DFT results

β-Si3N4, C_Si–H_i complex, charge 0, spin 1/2, about Cs symmetry, nucleus: N with 1 C at 1.44 Å and 2 Si at 1.77 Å, 1.44 Å from the atom with the most spin
functional: HSE
remark: this charge is never the stable one
isotropic ¹⁴N hyperfine coupling a: -2.09 MHz
axial ¹⁴N hyperfine coupling b (A∥ = a + 2b): 4.45 MHz
net spin on the atom (in its Voronoi cell): 0.081 electrons
net p spin on the atom (in its PAW sphere): 0.036 electrons